{"formula": "Pb3SSeTe", "sg": "P3m1", "xc": "DFT-PBEsol", "lowest ω_opt(Γ) (< 0 if imaginary) [cm^-1]": 42.60}
{"formula": "Ga6TeSe2S3", "case": "2D slab, uniaxially strained by -1.6% along a shortest lattice vector", "xc": "DFT-PBEsol", "hole effective mass mh* harmonically averaged over directions [m_e]": 0.232, "E(ε) − E(0) [meV atom⁻¹]": 1.807, "σ2D (uniaxial, tensile positive) [N/m]": -1.121}
{"formula": "ZrPt3Se8", "sg": "P2/m", "case": "+1.6% biaxial strain in the (001) plane", "xc": "PBE+D3(BJ)", "unit-cell edge length a [Å]": 6.473, "unit-cell edge length b [Å]": 3.812, "c [Å]": 10.49, "theoretical density [g/cm^3]": 8.397, "mean distance to the closest neighbouring atom [Å]": 2.559, "minimum first-shell distance around Zr [Å]": 2.696}
{"formula": "tetragonal Pb2HfZrO6", "sg": "P4/mmm, tetragonal", "xc": "DFT-PBEsol", "formation energy per atom [eV atom⁻¹]": -2.51}